formula & system & theory & remark & result \\
\hline
InP (F-43m) at a substitutional Ge doping level of 6.1×10²⁰ cm⁻³ (P-site dopant fraction x = 3.12%) & ordered doping with neutral centers, lattice parameters constrained to undoped r2SCAN+rVV10 values, excluding spin-orbit coupling & HSE06 on r²SCAN geometries & this method missed its lab check & calculated change in Eg with doping (host-like valence edge to host-like conduction edge) -0.135 eV \\
isolated neutral V–Pd atom pair & lowest of the calculated electronic states & scalar-relativistic r²SCAN & - & ΔE from the lowest to the next-lowest electronic configuration found at R = 1 Å 0.04 eV; ΔE from the lowest to the next-lowest electronic configuration found at R = 1.1 Å 0.27 eV; ΔE from the lowest to the next-lowest electronic configuration found at R = 1.2 Å 0.03 eV; ΔE from the lowest to the next-lowest electronic configuration found at R = 1.3 Å 0.33 eV; ΔE from the lowest to the next-lowest electronic configuration found at R = 1.4 Å 0.60 eV; ΔE from the lowest to the next-lowest electronic configuration found at R = 1.5 Å 0.60 eV \\
K single atom + V_S(top) + V_S(bottom), nearest pair, in free-standing 1T-ZrS2 monolayer & at its adsorption site & r²SCAN+rVV10 & - & net atomic charge of K from Bader analysis 0.90 e; d_min(K–S) 3.15 Å; d_min(K–Zr) 3.86 Å \\
the reaction cyclo[C(C(CH2)2)CH(O)CHC(CH)CHCH]* + O* → cyclo[C(C(CH2)2)CH(O)CHC(C)CHCH]* + OH* on Ru(0001) & - & rev-vdW-DF2 & - & breaking C-H bond distance at the TS 1.49 Å; transition-state H–O distance for the bond being formed 1.26 Å; ν_imag of the transition state (magnitude, slab frozen) 1611 1/cm; Bader charge on the adsorbate in the transition state (net) -2.07 e; zero-point energy contribution to the forward activation barrier -0.14 eV \\